{"formula": "amorphous WO3 with 4.1 OH/nm² (model of the native oxide on W)", "case": "reaction [C2H3O2]* + Hf(NMe2)4 → NMe2* + [C2H3O2]Hf(NMe2)3 (Hf(NMe2)4 = tetrakis(dimethylamido)hafnium) at a full inhibitor layer of acetic acid (bound by AcOH + OH* → C2H3O2* + H2O; 3.4 per nm²), less one molecule per cell,, supercell area 1.46 nm², p_gas = 10 Pa", "xc": "transition-state theory on optB88-vdW//r2SCAN+rVV10", "remark": "not checked against measurements; from a constrained structure, not a true saddle; may be too low, as electrons probably enter the slab's coarsely sampled conduction band; one patch of a glass that a learned potential made; with estimated vibrations", "log10 of the net rate per site in s⁻¹ at 150 °C, for this reaction in the absence of competing ones": -6.8, "log10 of the net rate per site in s⁻¹ at 250 °C, for this reaction in the absence of competing ones": -5.8, "log10 of the net rate per site in s⁻¹ at 350 °C, for this reaction in the absence of competing ones": -5.7}
{"formula": "a-InGaZnO4 model prepared by cooling at 3 K/ps", "case": "Ga atom (bonded to 4 O at 1.78 to 1.89 Å), defect-free quenched configuration #8", "xc": "LAK on r2SCAN geometries", "remark": "such values missed their lab check; a learned potential made the glass", "⁷¹Ga quadrupolar coupling constant C_Q [MHz]": 16.2}
{"formula": "reaction Al(C2H5)(hfac)* → Al(C2H5)* + hfac* on Al-terminated θ-CuAl2(001)", "case": "hfac: hexafluoroacetylacetonate", "xc": "r2SCAN+rVV10//rev-vdW-DF2", "remark": "the same calculation in rev-vdW-DF2 missed its lab check; no saddle was found on the path", "maximum energy along the proposed reaction path, relative to the adsorbed reactant [eV]": 1.21}
{"formula": "copper at a Σ5 coincidence-site-lattice symmetric tilt boundary in fcc Al, (210) plane and [001] tilt axis", "case": "interstitial, 1.12 solute atoms/nm²", "xc": "r2SCAN", "nearest-neighbor Cu-Al distance (shortest) [Å]": 2.44, "extra boundary-normal displacement of the grains compared with the clean boundary (positive = expansion) [Å]": 0.10}